Simulation summary

[DFT (r2SCAN)] FeCoIr₂ in #123: magnetic moment = 0.00 μB per atom
[DFT (r2SCAN)] K2CuCr2O8·2H2O in P-1: magnetic moment = 0.00 μB per atom
[DFT (r2SCAN)] K₃Zn₂F₉ in #164: magnetic moment = 0.14 μB per atom
[r²SCAN+U] Fe5Cr(PO4)6 in R3: magnetic moment = 0.06 μB per atom
[DFT (r2SCAN)] La₈Co₃Zn₂ in #10: magnetic moment = 0.00 μB per atom
[DFT (r2SCAN)] NaEuAs₂O₇ in #5: magnetic moment = 0.55 μB per atom
[DFT (r2SCAN)] Hf₂FeRh in #225: magnetic moment = 0.00 μB per atom
[r²SCAN+U] FeSb₂O₄ in #84: magnetic moment = 0.00 μB per atom
[r²SCAN+rVV10] La4CoBiSb in Cmcm: magnetic moment = 0.00 μB per atom
[r²SCAN+rVV10] TlUCl₆ in #12: magnetic moment = 0.00 μB per atom
[DFT (r2SCAN)] Hf2MnFeIr2Al2 in P-4m2: magnetic moment = 0.27 μB per atom
[DFT (r2SCAN)] YCr₂Fe₁₀ in #71: magnetic moment = 1.82 μB per atom; vs expt.: YCr2Fe10 (ThMn12 type, I4/mmm): saturation moment per atom = 1.282 μB (4.2 K)
[DFT (r2SCAN)] GdFe₂GeP in #107: magnetic moment = 0.00 μB per atom
[DFT (r2SCAN)] UNi4Sn in F-43m: magnetic moment = 0.00 μB per atom
[DFT (r2SCAN)] Fe5B2 in Cmmm: magnetic moment = 1.74 μB per atom
[DFT (r2SCAN)] YMn₃Si₂ in #12: magnetic moment = 0.00 μB per atom
[DFT (r2SCAN)] Na4AgPd3O8 in C2/m: magnetic moment = 0.00 μB per atom
[DFT (r2SCAN)] Nb₂Mn₄Zn₃C₃ in #15: magnetic moment = 0.00 μB per atom
[DFT (r2SCAN)] Ti₃In₅ in #11: magnetic moment = 0.00 μB per atom
[DFT (r2SCAN)] Ba₂F₅ in #72: magnetic moment = 0.14 μB per atom
[DFT (r2SCAN)] Tl2Cr2GeS6 in C2/m: magnetic moment = 0.00 μB per atom
[r²SCAN+U] KTl₂MoF₆ in #225: magnetic moment = 0.30 μB per atom
[DFT (r2SCAN)] MnNiRhSn in I-4m2: magnetic moment = 1.20 μB per atom; vs expt.: MnNiRhSn (L2_1 Heusler, Fm-3m): saturation moment per atom = 1.01 μB
[r²SCAN+rVV10] Na₃Bi₂USe₆ in #12: magnetic moment = 0.00 μB per atom
[DFT (r2SCAN)] Hf₂TiPt in #123: magnetic moment = 0.00 μB per atom
[DFT (r2SCAN)] C15 CaIr2 in Fd-3m: magnetic moment = 0.15 μB per atom
[DFT (r2SCAN)] Sc₂Co₆B in #139: magnetic moment = 0.00 μB per atom
[DFT (r2SCAN)] La2CoSn4 in Amm2: magnetic moment = 0.00 μB per atom
[DFT (r2SCAN)] RaCrN3 in P21/m: magnetic moment = 0.20 μB per atom
[DFT (r2SCAN)] MgHf2ZrIr4 in R-3m: magnetic moment = 0.17 μB per atom
[DFT (r2SCAN)] CoRuIr in #44: magnetic moment = 0.46 μB per atom
[r²SCAN+rVV10] Ba2GaTe in Cmcm: magnetic moment = 0.00 μB per atom